crystal, symmetry, system, theory, result
Al3Ga2BAs6, Cm, +1.2% biaxial strain in the (010) plane, EV93, hole effective mass mh* harmonically averaged over directions 0.200 m_0
NiAgCo2, P4/mmm, -, PBEsol+DMFT, max. long-lived d moment (PM state) 1.470 Bohr magnetons; maximum equal-time d-shell moment 1.800 Bohr magnetons; effective mass enhancement 4.779
Li2CrBr4, C2/m, -, MGGAC, largest single-site spin moment (m_max) 3.796 Bohr magnetons
InGaBi2, C2/m, +1.6% biaxial strain in the (001) plane, r2SCAN, V/N 29.0 Å³ per atom